{"formula": "H-terminated Si(110) (one H per top Si atom) with 4.8 HF per nm² adsorbed", "case": "removal of one surface atom as SiF2(g), A = 1.25 nm² per surface cell", "xc": "rev-vdW-DF2//r2SCAN+rVV10", "remark": "not checked against measurements; a rebuilt layer, which a real surface needn't reach; an upper bound", "energy cost of removal at the easiest site found, with any ligands abstracted from the surface [eV]": 1.81}
{"formula": "bare Cu(111) following hydrogen adsorption, 27.3 × 10¹⁴ cm⁻² H added", "case": "removal of one surface atom as Cu(g), A = 0.66 nm² per surface cell", "xc": "rev-vdW-DF2//r2SCAN+rVV10", "remark": "not checked against measurements; a rebuilt layer, which a real surface needn't reach; an upper bound", "energy cost of removal at the easiest site found, with any ligands abstracted from the surface [eV]": 4.04}
{"formula": "(0001)-oriented GaN with NH₂ (θ = 0.75) and NH₃ (θ = 0.25) on separate top Ga atoms, after F-for-NH₂ substitution at an areal density of 8.6 × 10¹⁴ cm⁻²", "case": "removal of one surface atom as GaF3(g), A = 1.05 nm² per surface cell", "xc": "r2SCAN+rVV10", "remark": "not checked against measurements; an upper bound; the polar slab has an unscreened field", "energy cost of removal at the easiest site found, with any ligands abstracted from the surface [eV]": 7.28}
{"formula": "initially bare amorphous InGaZnO4, after adsorbing 6.0 HBr per nm²", "case": "removal of one surface atom as InBr3(g), 1.16 nm² cell", "xc": "rev-vdW-DF2//r2SCAN+rVV10", "remark": "not checked against measurements; a rebuilt layer, which a real surface needn't reach; an upper bound; one patch of a glass that a learned potential made", "energy cost of removal at the easiest site found, with any ligands abstracted from the surface [eV]": 2.88}
{"formula": "Si0.5Ge0.5(100)-(2×1), with one Cl on each dimer atom, after adsorbing 0.8 O per nm²", "case": "removal of one surface atom as SiO(g), 1.23 nm² cell", "xc": "rev-vdW-DF2//r2SCAN+rVV10", "remark": "not checked against measurements; a rebuilt layer, which a real surface needn't reach; an upper bound; one random arrangement of the alloy", "energy cost of removal at the easiest site found, with any ligands abstracted from the surface [eV]": 4.06}
{"formula": "rutile-type TiO₂(110) slab with 1.7 HBr per nm² adsorbed on its originally bare surface", "case": "removal of one surface atom as H2O(g), A = 1.15 nm² per surface cell", "xc": "r2SCAN+rVV10", "remark": "not checked against measurements; an upper bound; sensitive to the slab's thickness", "energy cost of removal at the easiest site found, with any ligands abstracted from the surface [eV]": 3.18}
{"formula": "H/diamond(100), coverage 4.0 H nm⁻², adsorbed on the clean 2×1 reconstruction with symmetric dimers", "case": "removal of one surface atom as CH4(g), A = 1.01 nm² per surface cell", "xc": "rev-vdW-DF2//r2SCAN+rVV10", "remark": "not checked against measurements; an upper bound; its electronic state is in doubt; r2SCAN+rVV10's magnetism here may be an artefact", "energy cost of removal at the easiest site found, with any ligands abstracted from the surface [eV]": 9.48}
{"formula": "bare Ru(0001) following fluorine adsorption, 15.9 × 10¹⁴ cm⁻² F added", "case": "removal of one surface atom as RuF4(g), A = 0.76 nm² per surface cell", "xc": "RPBE//r2SCAN+rVV10", "remark": "not checked against measurements; an upper bound", "energy cost of removal at the easiest site found, with any ligands abstracted from the surface [eV]": -0.71}
{"formula": "1L MoS₂, fluorine-for-sulfur substitution, 8.6 atoms/nm²", "case": "removal of one surface atom as SF4(g), A = 1.40 nm² per surface cell", "xc": "rev-vdW-DF2//r2SCAN+rVV10", "remark": "not checked against measurements; a rebuilt layer, which a real surface needn't reach; an upper bound; its electronic state is in doubt", "energy cost of removal at the easiest site found, with any ligands abstracted from the surface [eV]": 13.56}
{"formula": "(010) face of orthorhombic NiSi (Pnma, b shortest), initially bare, with hydrogen adsorbed at an areal density of 21.3 atoms nm⁻²", "case": "removal of one surface atom as SiH4(g), A = 1.13 nm² per surface cell", "xc": "r2SCAN+rVV10", "remark": "not checked against measurements; a rebuilt layer, which a real surface needn't reach; an upper bound; the starting surface has a lower form", "energy cost of removal at the easiest site found, with any ligands abstracted from the surface [eV]": 1.40}
{"formula": "4H-SiC(0001), with one H on each top Si atom, after adsorbing 3.1 HCl per nm²", "case": "removal of one surface atom as SiH2Cl(g), A = 0.98 nm² per surface cell", "xc": "RPBE//r2SCAN+rVV10", "remark": "not checked against measurements; a rebuilt layer, which a real surface needn't reach; an upper bound; on the hexagonally stacked one of this polytype's two terraces", "energy cost of removal at the easiest site found, with any ligands abstracted from the surface [eV]": 2.14}
{"formula": "AlN(10-10), starting from the clean surface, with 4.3 N per nm² each exchanged for 3 Cl", "case": "removal of one surface atom as AlCl3(g), A = 0.93 nm² per surface cell", "xc": "r2SCAN+rVV10", "remark": "not checked against measurements; a rebuilt layer, which a real surface needn't reach; an upper bound", "energy cost of removal at the easiest site found, with any ligands abstracted from the surface [eV]": 1.71}
{"formula": "rearranged form of bare C54-TiSi2(001), after adsorbing 11.5 H per nm²", "case": "removal of one surface atom as Ti(g), A = 1.57 nm² per surface cell", "xc": "rev-vdW-DF2//r2SCAN+rVV10", "remark": "not checked against measurements; a rebuilt layer, which a real surface needn't reach; an upper bound", "energy cost of removal at the easiest site found, with any ligands abstracted from the surface [eV]": 7.14}
{"formula": "bare Al(110) following oxygen adsorption, 2.2 × 10¹⁴ cm⁻² O added", "case": "removal of one surface atom as Al(g), A = 0.90 nm² per surface cell", "xc": "RPBE//r2SCAN+rVV10", "remark": "not checked against measurements; an upper bound", "energy cost of removal at the easiest site found, with any ligands abstracted from the surface [eV]": 3.35}
{"formula": "bare W(110) following oxygen adsorption, 3.5 × 10¹⁴ cm⁻² O added", "case": "removal of one surface atom as W(g), A = 0.85 nm² per surface cell", "xc": "rev-vdW-DF2//r2SCAN+rVV10", "remark": "not checked against measurements; an upper bound", "energy cost of removal at the easiest site found, with any ligands abstracted from the surface [eV]": 10.26}
{"formula": "HCl-dosed β-Si₃N₄(0001) with 6.0 nm⁻² NH₂ and 6.0 nm⁻² NH, at HCl coverage 5.3 nm⁻²", "case": "removal of one surface atom as NH3(g), A = 1.50 nm² per surface cell", "xc": "rev-vdW-DF2//r2SCAN+rVV10", "remark": "not checked against measurements; an upper bound", "energy cost of removal at the easiest site found, with any ligands abstracted from the surface [eV]": 1.04}
{"formula": "InP (110) surface, bare before adsorption, with 10.9 × 10¹⁴ Cl atoms/cm² adsorbed", "case": "removal of one surface atom as PCl3(g), A = 1.47 nm² per surface cell", "xc": "RPBE//r2SCAN+rVV10", "remark": "not checked against measurements; a rebuilt layer, which a real surface needn't reach; an upper bound", "energy cost of removal at the easiest site found, with any ligands abstracted from the surface [eV]": 0.92}
{"formula": "fluorinated wurtzite ZnO(0001) (5.6 bridging F/nm²) after adsorption of 1.8 HF/nm²", "case": "removal of one surface atom as ZnF2(g), A = 1.08 nm² per surface cell", "xc": "HSE06//r2SCAN+rVV10", "remark": "not checked against measurements; a rebuilt layer, which a real surface needn't reach; an upper bound; the polar slab has an unscreened field", "energy cost of removal at the easiest site found, with any ligands abstracted from the surface [eV]": 3.37}
{"formula": "siloxane-bridged (0001) surface of α-quartz SiO₂, initially bare, after substitution of 2 Cl for each of 7.0 O atoms per nm²", "case": "removal of one surface atom as SiCl4(g), A = 1.44 nm² per surface cell", "xc": "HSE06//r2SCAN+rVV10", "remark": "not checked against measurements; a rebuilt layer, which a real surface needn't reach; an upper bound", "energy cost of removal at the easiest site found, with any ligands abstracted from the surface [eV]": 3.12}
{"formula": "RuO₂(110), starting from the clean surface, with 0.9 O per nm² each exchanged for 2 Cl", "case": "removal of one surface atom as RuCl(g), A = 1.18 nm² per surface cell", "xc": "RPBE//r2SCAN+rVV10", "remark": "not checked against measurements; an upper bound; its electronic state is in doubt; r2SCAN+rVV10's magnetism here may be an artefact", "energy cost of removal at the easiest site found, with any ligands abstracted from the surface [eV]": 5.49}
{"formula": "bare Ag(111) following iodine adsorption, 1.2 × 10¹⁴ cm⁻² I added", "case": "removal of one surface atom as Ag(g), A = 0.86 nm² per surface cell", "xc": "rev-vdW-DF2//r2SCAN+rVV10", "remark": "not checked against measurements; an upper bound", "energy cost of removal at the easiest site found, with any ligands abstracted from the surface [eV]": 3.08}
{"formula": "initially bare RuAl(110), after adsorbing 12.0 N per nm²", "case": "removal of one surface atom as Ru(g), 1.00 nm² cell", "xc": "RPBE//r2SCAN+rVV10", "remark": "not checked against measurements; a rebuilt layer, which a real surface needn't reach; an upper bound; r2SCAN+rVV10's magnetism here may be an artefact", "energy cost of removal at the easiest site found, with any ligands abstracted from the surface [eV]": 6.45}
{"formula": "HF-covered hydroxylated monoclinic HfO₂(-111) (terminal OH 2.3 nm⁻², bridging OH 2.3 nm⁻², HF 4.6 nm⁻²)", "case": "removal of one surface atom as H2O(g), A = 1.31 nm² per surface cell", "xc": "rev-vdW-DF2//r2SCAN+rVV10", "remark": "not checked against measurements; a rebuilt layer, which a real surface needn't reach; an upper bound", "energy cost of removal at the easiest site found, with any ligands abstracted from the surface [eV]": 1.18}
{"formula": "TiN (100) surface, bare before adsorption, with 8.4 × 10¹⁴ Cl atoms/cm² adsorbed", "case": "removal of one surface atom as TiCl4(g), A = 0.71 nm² per surface cell", "xc": "RPBE//r2SCAN+rVV10", "remark": "not checked against measurements; an upper bound", "energy cost of removal at the easiest site found, with any ligands abstracted from the surface [eV]": 0.54}
{"formula": "bare Mo(110) following fluorine adsorption, 21.5 × 10¹⁴ cm⁻² F added", "case": "removal of one surface atom as MoF4(g), A = 0.84 nm² per surface cell", "xc": "r2SCAN+rVV10", "remark": "not checked against measurements; a rebuilt layer, which a real surface needn't reach; an upper bound", "energy cost of removal at the easiest site found, with any ligands abstracted from the surface [eV]": 1.86}
{"formula": "initially bare (0001) surface of α-Al₂O₃ after O → 2 F exchange at 10.2 O sites per nm²", "case": "removal of one surface atom as AlF3(g), A = 1.37 nm² per surface cell", "xc": "RPBE//r2SCAN+rVV10", "remark": "not checked against measurements; a rebuilt layer, which a real surface needn't reach; an upper bound", "energy cost of removal at the easiest site found, with any ligands abstracted from the surface [eV]": 1.17}
{"formula": "initially bare C-type (bixbyite) In₂O₃(111) after HCl adsorption to a surface coverage of 6.8 per square nanometer", "case": "removal of one surface atom as InCl3(g), A = 1.78 nm² per surface cell", "xc": "rev-vdW-DF2//r2SCAN+rVV10", "remark": "not checked against measurements; a rebuilt layer, which a real surface needn't reach; an upper bound", "energy cost of removal at the easiest site found, with any ligands abstracted from the surface [eV]": 1.72}
{"formula": "Ge(100)-p(2×2) + 6.3 Cl/nm², adsorbed on the bare buckled-dimer surface", "case": "removal of one surface atom as GeCl4(g), A = 1.28 nm² per surface cell", "xc": "HSE06//r2SCAN+rVV10", "remark": "not checked against measurements; an upper bound", "energy cost of removal at the easiest site found, with any ligands abstracted from the surface [eV]": 3.91}
{"formula": "initially bare Au(100), after adsorbing 11.9 Br per nm²", "case": "removal of one surface atom as AuBr(g), 1.34 nm² cell", "xc": "rev-vdW-DF2//r2SCAN+rVV10", "remark": "not checked against measurements; a rebuilt layer, which a real surface needn't reach; an upper bound", "energy cost of removal at the easiest site found, with any ligands abstracted from the surface [eV]": 2.13}
{"formula": "HF-exposed hydroxylated m-ZrO₂(-111) (starting surface 4.5 bridging OH/nm², HF uptake 4.5 per nm²)", "case": "removal of one surface atom as H2O(g), A = 1.33 nm² per surface cell", "xc": "RPBE//r2SCAN+rVV10", "remark": "not checked against measurements; a rebuilt layer, which a real surface needn't reach; an upper bound", "energy cost of removal at the easiest site found, with any ligands abstracted from the surface [eV]": 0.67}
{"formula": "initially bare Pd(110), after adsorbing 4.7 Cl per nm²", "case": "removal of one surface atom as PdCl2(g), 0.86 nm² cell", "xc": "RPBE//r2SCAN+rVV10", "remark": "not checked against measurements; an upper bound; its electronic state is in doubt; r2SCAN+rVV10's magnetism here may be an artefact", "energy cost of removal at the easiest site found, with any ligands abstracted from the surface [eV]": 3.23}
{"formula": "bare Ir(111) following bromine adsorption, 7.9 × 10¹⁴ cm⁻² Br added", "case": "removal of one surface atom as IrBr3(g), A = 0.76 nm² per surface cell", "xc": "rev-vdW-DF2//r2SCAN+rVV10", "remark": "not checked against measurements; an upper bound", "energy cost of removal at the easiest site found, with any ligands abstracted from the surface [eV]": 6.17}